Crystal & System & Theory & Remark & Result \\
\hline
a parallel bilayer of CdI2-type PbCl2 on InSe in AbbA CaB stacking & sites lettered from the bottom, anions in capitals, strained to a common lattice & r2SCAN+rVV10 & not checked against measurements & valence band maximum with respect to the top-side vacuum level, at 0.19 of the Γ→K distance -6.100 eV; VBM weight on layer 1 from the bottom 95 %; VBM weight on layer 2 from the bottom 5 %; vacuum-aligned CBM at the Gamma point (top-side vacuum reference) -4.388 eV; contribution of layer 1 from the bottom to the conduction band minimum 91 %; contribution of layer 2 from the bottom to the conduction band minimum 9 % \\
clean Si(111)-2×2 with adatoms & band of the antisymmetric C-H stretch of CH3 bonded to Si (2 modes per cell) at the reacting site after the step SiH3CH3(g) → SiH2CH3* + H* (at an adatom and the nearest rest atom (bare Si and bare Si)), lateral cell size 1.5 nm² & r2SCAN+rVV10 & the product may have lower forms & intensity-weighted ⟨ν̃_harm⟩ 3105 1/cm; anharmonic wavenumber ν̃_anh (Morse approximation) 2977 1/cm; harmonic wavenumber ν̃ of the deuterated analogue (D instead of H) 2298 1/cm \\